the loss of one H atom from adsorbed CH3OH to the Ru(0001) surface, leaving CH2OH* and H*, at a fluorine precoverage of 11.8 atoms per nm² (A = 1.02 nm²) was studied in harmonic transition-state theory on rev-vdW-DF2 (remark: this method missed its lab check on clean surfaces' barriers; the layer rearranges into a higher form than its reference, and a lower one may exist; the barrier may be too high, as the path starts above the reactants' lowest state), where its log10 of the backward rate constant in s⁻¹ (300 °C, per site at unit coverages) equals 11.8.
Within harmonic transition-state theory on optB88-vdW//rev-vdW-DF2, the reaction CH3OH* → CH2OH* + H* on Ir(211) precovered with 9.1 CO per nm² (1.09 nm² cell) (remark: the same calculation in rev-vdW-DF2 missed its lab check on clean surfaces' barriers; the layer rearranges into a higher form than its reference, and a lower one may exist) is found to have a log10 of the backward rate constant in s⁻¹ (300 °C, per site at unit coverages) of 7.7.
cyclo[CH(O)CHCHCH2CHCH]* + O* → cyclo[CH(O)CHCHCHCHCH]* + OH* on Rh(100) was studied in harmonic transition-state theory on optB88-vdW//rev-vdW-DF2 (remark: the same calculation in rev-vdW-DF2 missed its lab check on barriers; a lower minimum than the products' lies just after the saddle), where its log10 of the backward rate constant in s⁻¹ (300 °C, per site at unit coverages) equals 0.8.
the reaction AlH2(hfac)* → AlH2* + hfac* on Al/Cu-terminated θ-CuAl2(101) (hfac: hexafluoroacetylacetonate) was studied in harmonic transition-state theory on rev-vdW-DF2 (remark: this method missed its lab check on barriers; the surface itself rearranges; the saddle has no imaginary mode on a rigid slab; the barrier may be too low, as DFT didn't follow the whole path; DFT didn't follow the whole path), where its log10 of the backward rate constant in s⁻¹ (300 °C, per site at unit coverages) equals 6.8.